{"compound": "Rh(111) (clean surface)", "system": "surface Rh atom (bonded to H and 9 Rh; level with the adsorbate-free surface's top heavy atom; one of 2 alike) beside the adsorbed product of the step Me* → CH2* + H* (earlier: Me is adsorbed alone), areal coverage of 1.01 per square nanometer", "method": "RPBE ΔSCF on r²SCAN+rVV10 geometries", "remark": "the product may have lower forms", "Rh 3d5/2 binding energy (referenced to the Fermi level, calibrated to one measured line) [eV]": 306.81, "binding energy offset of the rhodium 3d5/2 photoemission peak from the substrate's own peak [eV]": -0.41}